[PBEsol] YScInN3 (space group P3m1), (11-20) surface, 10.1 Å film: EA = 2.77 eV
[LAK] LuSc2N3 (space group Immm), (010) surface, 9.2 Å film: EA = 2.98 eV
[PBEsol+D3(BJ)] beta-Si3N4 (space group P63/m), (0001) surface, 4.3 Å film: EA = 4.57 eV [measured: Si3N4 (amorphous): electron affinity = 2 eV]
[PBEsol] ordered GaAs0.8Sb0.2 (space group Cm), (010) slab, 8.2 Å film: EA = 4.04 eV
[HSE06@PBE] MoSeTe (space group R3m), free-standing 2D crystal, 2 layers (remark: doubtful): EA = 3.10 eV
[HSE06@PBE] 2H-tungsten telluride, free-standing 2D crystal, 2 layers: EA = 3.33 eV
[LAK] SnPtS2TeSe, sheet: EA = 4.54 eV
[LDA] B4 zinc(II) oxide, (10-10) slab, 11.2 Å film: EA = 5.36 eV [measured: electron affinity = 4.6 eV (single crystal, (10-10) face, sputtered and annealed, extrapolated to time zero after annealing, ARUPS)]
[PBE+D3(BJ)] yttrium(III) chloride (space group C2/m), free-standing 2D crystal, 1 layer: EA = 3.34 eV
[vdW-DF-cx] MgS2 (space group R-3m), (11-20) surface, 3.9 Å film: EA = 3.78 eV
[PBEsol] α-Ga2O3 (space group R-3c), (0001) surface, 11.2 Å film: EA = 4.09 eV [measured: Ga2O3 (C2/m): electron affinity = 4 eV (approximate)]
[HSE06@PBE] diamond (carbon), (111) slab, 14.4 Å film, hydrogen-capped: EA = 0.71 eV